Formula	System	Theory	Remark	Migration barrier (within the (0 0 1) plane) [eV]
La2O3	Al_i migration, hexagonal, 1+ charge state	DFT-HSE06	The lowest form's or the saddle's largest moves, in the smaller cell and then in HSE06, add up to over 0.8 Å, so HSE06's value is less sure; this method missed its lab check	0.97